When the (10-10) surface of Nb2NiAl3 (P63/mmc) (4.4 Å film) is calculated with PET-OMat-S (machine-learned potential), the surface energy γ is 1.9 J m⁻².

When Al2C(11-20) surface (P-3m1, trigonal) (6.2-Å-thick slab) is calculated with DFT-PBEsol, the surface energy γ is 2.0 J m⁻².

We ran DFT-PBEsol on PtAu4(101) surface (I4/m, tetragonal) (3.4-Å-thick slab) and found that its surface energy γ is 1.4 J m⁻².

We ran DFT-HSE06 on GaAl4P4As(100) surface (Imm2, orthorhombic) (7.8-Å-thick slab) and found that its surface energy γ is 0.9 J m⁻².

When TiRhCoZn(110) surface (F-43m, cubic) (6.2-Å-thick slab) is calculated with DFT-HSE06 (remark: doubtful: it includes the strain energy of another functional's geometry), the surface energy γ is 2.4 J m⁻².

When the (110) surface of L10 CoNi (P4/mmm) (8.6 Å film) is calculated with WC (remark: doubtful: it includes the strain energy of another functional's geometry), the surface energy γ is 3.0 J m⁻².

When the (110) surface of LiTaCoGa (F-43m) (4.1 Å film) is calculated with r²SCAN+rVV10, the surface energy γ is 2.2 J m⁻².

We ran PET-OMAD-S (machine-learned potential) on MgZrPtPd(110) surface (F-43m, cubic) (6.9-Å-thick slab) and found that its surface energy γ is 1.4 J m⁻².

We ran DFT-r2SCAN on the (101) surface of Cs2PoCl2Br4 (I4/mmm) (6.3 Å film) and found that its surface energy γ is 0.1 J m⁻².

We ran DFT-PBEsol on TaMo3(110) surface (Fm-3m, cubic) (13.4-Å-thick slab) and found that its surface energy γ is 3.1 J m⁻².

We ran r²SCAN+D4+SOC on BaSrBiAt(11-20) surface (R3m, rhombohedral) (5.0-Å-thick slab) (remark: doubtful: it includes the strain energy of another functional's geometry) and found that its surface energy γ is 0.5 J m⁻².

We ran DFT-PBEsol on YScIrNi(110) surface (F-43m, cubic) (9.2-Å-thick slab) and found that its surface energy γ is 1.4 J m⁻².

When the (110) surface of GaAlGe (F-43m) (8.8 Å film) is calculated with mBEEF (remark: doubtful: it includes the strain energy of another functional's geometry), the surface energy γ is 0.7 J m⁻².

We ran EAM (force field) on TiW2(001) surface (I4/mmm, tetragonal) (9.5-Å-thick slab) and found that its surface energy γ is 3.4 J m⁻².

When the (0001) surface of CoAl3 (P63/mmc) (3.7 Å film) is calculated with r²SCAN+rVV10, the surface energy γ is 2.0 J m⁻².

When K2PdS2(100) surface (Pbam, orthorhombic) (6.8-Å-thick slab) is calculated with DFT-PBEsol, the surface energy γ is 0.2 J m⁻².

When HfPtPdCu(100) surface (I-4m2, tetragonal) (4.0-Å-thick slab) is calculated with DFT-HSE06 (remark: doubtful: it includes the strain energy of another functional's geometry), the surface energy γ is 2.0 J m⁻².

When Mg4CuZn(100) surface (I422, tetragonal) (9.8-Å-thick slab) is calculated with DFT-r2SCAN, the surface energy γ is 1.1 J m⁻².

When Sc2InN3(010) surface (Pmmn, orthorhombic) (9.1-Å-thick slab) is calculated with DFT (LDA) (remark: doubtful: it includes the strain energy of another functional's geometry), the surface energy γ is 1.3 J m⁻².

We ran SCAN+rVV10 on PtNi2Si4(11-20) surface (R-3m, rhombohedral) (9.2-Å-thick slab) (remark: doubtful: it includes the strain energy of another functional's geometry) and found that its surface energy γ is 1.9 J m⁻².

When CaGeO3(001) surface (C2/c, monoclinic) (10.7-Å-thick slab) is calculated with MS0 (remark: doubtful: it includes the strain energy of another functional's geometry), the surface energy γ is 0.8 J m⁻².

We ran PET-OMat-S (machine-learned potential) on Hf2Co2In(100) surface (P4/mbm, tetragonal) (7.1-Å-thick slab) and found that its surface energy γ is 1.6 J m⁻².

When Zr2Ni2GeSb(110) surface (I-42d, tetragonal) (6.3-Å-thick slab) is calculated with DFT-PBEsol, the surface energy γ is 1.7 J m⁻².

When the (11-20) surface of IrCo4Ag3 (P3m1) (4.0 Å film) is calculated with DFT-r2SCAN, the surface energy γ is 1.7 J m⁻².

We ran vdW-DF3-opt2 on Sc3RhAl3Si2(10-10) surface (P-62m, hexagonal) (11.4-Å-thick slab) (remark: doubtful: it includes the strain energy of another functional's geometry) and found that its surface energy γ is 1.7 J m⁻².

When MgZrSb(001) surface (I4/mmm, tetragonal) (22.1-Å-thick slab) is calculated with rev-vdW-DF2 (remark: doubtful: it includes the strain energy of another functional's geometry), the surface energy γ is 0.7 J m⁻².

When Rb2AgAuH6(100) surface (I4/mmm, tetragonal) (11.7-Å-thick slab) is calculated with DFT (LDA) (remark: doubtful: it includes the strain energy of another functional's geometry), the surface energy γ is 0.3 J m⁻².

When InGa3N2Sb2(11-20) surface (R3m, rhombohedral) (3.8-Å-thick slab) is calculated with DFT-r2SCAN, the surface energy γ is 0.1 J m⁻².

We ran DFT-r2SCAN on the (10-10) surface of Nb2Co3Ge (P63/mmc) (4.2 Å film) and found that its surface energy γ is 2.9 J m⁻².

When MgAu3Zn4(010) surface (C2/m, monoclinic) (5.5-Å-thick slab) is calculated with DFT-r2SCAN, the surface energy γ is 1.1 J m⁻².

We ran DFT-r2SCAN on ZrCuGe(001) surface (P4/nmm, tetragonal) (13.3-Å-thick slab) and found that its surface energy γ is 1.9 J m⁻².

When Fe8Co2Si(100) surface (C2/m, monoclinic) (6.9-Å-thick slab) is calculated with PET-OMat-S (machine-learned potential), the surface energy γ is 2.8 J m⁻².